Q: What does r2SCAN give for NbMoW6 (Pmmm)?
A: The cell length a is 3.176 angstrom, the b lattice parameter is 4.511 angstrom, the lattice constant c is 8.980 angstrom, the density is 16.67 g/cm³, the average nearest-neighbor distance is 2.735 angstrom and the avg. distance from Mo to its 8 NNs is 2.747 angstrom.

Task: estimate the HISS result for the (010) facet of BaMgAl2Si (Imm2) (9.2 Å thick film).
Answer: calculated band gap 0.00 eV

Q: What does MACE-MPA-0 (machine-learned potential) give for the (110) surface of La2AuGe (P4/mmm) (7.7 Å film)?
A: The E_surf is 0.65 J m-2.

Task: estimate the HLE17 result for a two-dimensional structure of MoSSe (Pmma) (1 ML).
Answer: ionization energy 7.00 eV